hybrid DFT (HSE06) gives SnTiHf2O8 in Immm, No. 71 (remark: doubtful: it includes the strain energy of another functional's geometry) a mixing energy relative to HfTiO4 and HfSnO4 in the Cmmm structure of 15.00 meV per atom.